Calculated properties

When a free-standing (100) film of 6 cation layers cut from antipolar orthorhombic (Pbca) Hf0.5Zr0.5O2 (indexed on a 10.0 × 5.2 × 5.1 Å cell, Hf and Zr in alternate planes, with 2 HCl taken up on each face per 27 Å² cell) is calculated with r2SCAN+rVV10 (remark: not checked against measurements), the avg. bond length (cation layer no. 1 from the surface, top/bottom avg.) is 2.216 Å, the avg. bond length (cation layer no. 2 from the surface, top/bottom avg.) is 2.140 Å and the avg. bond length (cation layer no. 3 from the surface, top/bottom avg.) is 2.141 Å.

We ran r2SCAN+rVV10 on a free-standing (001) film of 6 cation layers cut from tetragonal (P42/nmc) HfO2 (indexed on a 3.6 × 3.6 × 5.2 Å cell, with 2 H2O taken up on each face per 25 Å² cell) (remark: not checked against measurements; the film left that phase as it relaxed, and what it became depends on the search) and found that its avg. bond length (cation layer no. 1 from the surface, top/bottom avg.) is 2.116 Å, its avg. bond length (cation layer no. 2 from the surface, top/bottom avg.) is 2.106 Å and its avg. bond length (cation layer no. 3 from the surface, top/bottom avg.) is 2.108 Å.